Computed values

Task: estimate the DFT (r2SCAN) result for GaNb2VO8 (P21212).
Answer: formation enthalpy -2.7 eV per atom

Q: What does DFT (r2SCAN) give for orthorhombic HfPdZn (Pnma, #62) (spin-unpolarized)?
A: The formation enthalpy is -0.5 eV per atom.